r2SCAN gives Ru$_{2}$IrO$_{6}$ (ruthenium iridium oxide) [P$\bar{3}$m1, no. 164] a bulk modulus B of 315 GPa.

PBEsol gives the Pd-Cu-Au-In compound PdCuAuIn [Pmmm, no. 47] a bulk modulus B of 154 GPa.

EAM (force field) gives the Co-Pt-Ni compound Co$_{2}$PtNi$_{3}$ [R$\bar{3}$m, no. 166] a bulk modulus B of 200 GPa.

rVV10 predicts that Ti$_{2}$ZrMoSe$_{8}$ (titanium zirconium molybdenum selenide) [C2/m, no. 12] has a bulk modulus B of 35 GPa.

MACE-MPA-0 (machine-learned potential) gives B$_{2}$O$_{6}$PbSn [R$\bar{3}$, no. 148] a bulk modulus B of 109 GPa.

PET-MAD-S 1.6 (machine-learned potential) predicts that RbCaClBr2 [Cmcm] has a bulk modulus B of 21 GPa.

LDA gives Sr4SeTe3 [Cmmm] a bulk modulus B of 44 GPa.

HSE06 predicts that the Nb-Mo-Au compound Nb$_{2}$MoAu$_{2}$ [I4/mmm, no. 139] has a bulk modulus B of 211 GPa.